[r²SCAN+rVV10] HCl-covered hexagonal La2O3(0001) (5.8 HCl per nm², starting from the bare surface), surface area of 1.20 nm² per cell (remark: a rebuilt layer, which a real surface needn't reach): highest occupied level of the slab's upper half (relative to vacuum) = -6.86 eV, lowest unoccupied level of the slab's upper half (relative to vacuum) = -2.79 eV
[HSE06//r²SCAN+rVV10] initially unpassivated 4H-SiC(11-20) with 22.4 nm⁻² adsorbed F, surface area of 1.07 nm² per cell (remark: a rebuilt layer, which a real surface needn't reach; r2SCAN+rVV10 missed its lab check on level shifts): highest occupied level of the slab's upper half (relative to vacuum) = -7.38 eV, lowest unoccupied level of the slab's upper half (relative to vacuum) = -4.70 eV
[r²SCAN+rVV10] initially bare Cu2O(111), after adsorbing 2.4 HCl per nm², 1.24 nm² cell (remark: a rebuilt layer, which a real surface needn't reach): highest occupied level of the slab's upper half (relative to vacuum) = -4.95 eV, lowest unoccupied level of the slab's upper half (relative to vacuum) = -3.60 eV
[HSE06//r²SCAN+rVV10] (0001) surface of α-quartz SiO2 with 9.7 F per nm², then 1.4 HF per nm² adsorbed, surface area of 1.44 nm² per cell (remark: a rebuilt layer, which a real surface needn't reach): highest occupied level of the slab's upper half (relative to vacuum) = -9.21 eV, lowest unoccupied level of the slab's upper half (relative to vacuum) = -1.73 eV
[HSE06//r²SCAN+rVV10] Ge(100)-(2×1) with mixed OH/H termination, one OH and one H on every dimer, all OH on a common side of the row, surface area of 1.28 nm² per cell: highest occupied level of the slab's upper half (relative to vacuum) = -5.29 eV, lowest unoccupied level of the slab's upper half (relative to vacuum) = -3.54 eV
[r²SCAN+rVV10] Si0.5Ge0.5(100) with the buckled-dimer p(2×2) reconstruction, originally bare, with an adsorbed H density of 3.3 atoms nm⁻², surface area of 1.23 nm² per cell (remark: one random arrangement of the alloy; this method missed its lab check on level shifts): highest occupied level of the slab's upper half (relative to vacuum) = -5.14 eV, lowest unoccupied level of the slab's upper half (relative to vacuum) = -4.41 eV
[HSE06//r²SCAN+rVV10] hydroxylated monoclinic HfO2(001), with 7.6 bridging OH per nm², after adsorbing 0.9 HCl per nm², 1.05 nm² cell: highest occupied level of the slab's upper half (relative to vacuum) = -7.56 eV, lowest unoccupied level of the slab's upper half (relative to vacuum) = -1.87 eV
[HSE06//r²SCAN+rVV10] HF-covered tetragonal SrTiO3(001), SrO-terminated, at 9.9 HF per nm², starting from the bare surface, surface area of 1.21 nm² per cell (remark: a rebuilt layer, which a real surface needn't reach): highest occupied level of the slab's upper half (relative to vacuum) = -6.96 eV, lowest unoccupied level of the slab's upper half (relative to vacuum) = -3.39 eV
[r²SCAN+rVV10] reconstructed, initially bare β-Si3N4(0001) surface with 0.7 HF/nm² adsorbed, surface area of 1.50 nm² per cell: highest occupied level of the slab's upper half (relative to vacuum) = -6.21 eV, lowest unoccupied level of the slab's upper half (relative to vacuum) = -2.96 eV
[r²SCAN+rVV10] diamond(100)-(2×1), with one H on each dimer atom, after adsorbing 2.0 HCl per nm², 1.01 nm² cell (remark: a rebuilt layer, which a real surface needn't reach; this method missed its lab check on level shifts): highest occupied level of the slab's upper half (relative to vacuum) = -5.12 eV, lowest unoccupied level of the slab's upper half (relative to vacuum) = -1.04 eV
[r²SCAN+rVV10] GaN(10-10), with one OH on each top Ga and one H on each top N, after replacing 1.0 OH per nm² by Br, 0.99 nm² cell: highest occupied level of the slab's upper half (relative to vacuum) = -6.79 eV, lowest unoccupied level of the slab's upper half (relative to vacuum) = -3.86 eV
[r²SCAN+rVV10] hydroxylated monoclinic ZrO2(-111), with 4.5 bridging OH per nm², after adsorbing 3.0 HCl per nm², 1.33 nm² cell (remark: a rebuilt layer, which a real surface needn't reach): highest occupied level of the slab's upper half (relative to vacuum) = -7.49 eV, lowest unoccupied level of the slab's upper half (relative to vacuum) = -3.21 eV